DFT results

Crystal, Symmetry, Theory, Result
Ga2NiV, #123, r2SCAN-L, volume 12.9 Å³ per atom
Cd4SSeTe2, R3m, LDA, energy of formation -0.42 eV per atom